{"compound": "Cd1 Hg3 Se1 Te4 Zn1", "space_group": "Cm", "method": "DFT-HSE06", "calculated VBM–CBM gap [eV]": 0.4}